Simulation summary

Gd2Fe2I (space group P63/mmc)
functional: r2SCAN
remark: the magnetic order is undecided
largest atomic moment: 7.37 μB
magnetisation: 1.08 T
size of the spin polarisation at Fermi level: 49 %
lead of parallel spins over the best other order: -142 meV per magnetic atom